AuPd₅Sc₄ (C2/m) was studied in DFT (r2SCAN), where its interband part of Im ε(ω) at a photon energy of 0.5 eV equals 82, its interband part of Im ε(ω) at a photon energy of 0.75 eV equals 44, its interband part of Im ε(ω) at a photon energy of 1 eV equals 31, its interband part of Im ε(ω) at a photon energy of 1.25 eV equals 22, its interband part of Im ε(ω) at a photon energy of 1.5 eV equals 15 and its interband part of Im ε(ω) at a photon energy of 2 eV equals 11.
Within DFT (r2SCAN), GaPt₂LaGe (P4/nmm) is found to have an interband part of Im ε(ω) at a photon energy of 0.5 eV of 84, an interband part of Im ε(ω) at a photon energy of 0.75 eV of 54, an interband part of Im ε(ω) at a photon energy of 1 eV of 30, an interband part of Im ε(ω) at a photon energy of 1.25 eV of 17, an interband part of Im ε(ω) at a photon energy of 1.5 eV of 14 and an interband part of Im ε(ω) at a photon energy of 2 eV of 12.
L21 GaTiNi₂ was studied in DFT (r2SCAN), where its interband part of Im ε(ω) at a photon energy of 0.5 eV equals 35, its interband part of Im ε(ω) at a photon energy of 0.75 eV equals 38, its interband part of Im ε(ω) at a photon energy of 1 eV equals 29, its interband part of Im ε(ω) at a photon energy of 1.25 eV equals 14, its interband part of Im ε(ω) at a photon energy of 1.5 eV equals 12 and its interband part of Im ε(ω) at a photon energy of 2 eV equals 21.
Ga₂Rh₅Ca₂Si (P4/mbm) was studied in DFT (r2SCAN), where its interband part of Im ε(ω) at a photon energy of 3 eV equals 11 and its interband part of Im ε(ω) at a photon energy of 5 eV equals 8.2.
Within DFT (r2SCAN), AlY₂ (P6₃/mmc) is found to have an interband part of Im ε(ω) at a photon energy of 0.5 eV of 27, an interband part of Im ε(ω) at a photon energy of 0.75 eV of 23, an interband part of Im ε(ω) at a photon energy of 1 eV of 25, an interband part of Im ε(ω) at a photon energy of 1.25 eV of 29, an interband part of Im ε(ω) at a photon energy of 1.5 eV of 28 and an interband part of Im ε(ω) at a photon energy of 2 eV of 14.
Pd₆IrTa₂ (C2/m) was studied in DFT (r2SCAN), where its interband part of Im ε(ω) at a photon energy of 3 eV equals 22 and its interband part of Im ε(ω) at a photon energy of 5 eV equals 9.1.
Al₈ScCa₃ (R3m) was studied in DFT (r2SCAN), where its interband part of Im ε(ω) at a photon energy of 3 eV equals 13 and its interband part of Im ε(ω) at a photon energy of 5 eV equals 5.6.
SnAgLu (P6₃mc) was studied in DFT (r2SCAN), where its interband part of Im ε(ω) at a photon energy of 0.5 eV equals 6.7, its interband part of Im ε(ω) at a photon energy of 0.75 eV equals 3.5, its interband part of Im ε(ω) at a photon energy of 1 eV equals 21, its interband part of Im ε(ω) at a photon energy of 1.25 eV equals 15, its interband part of Im ε(ω) at a photon energy of 1.5 eV equals 12 and its interband part of Im ε(ω) at a photon energy of 2 eV equals 35.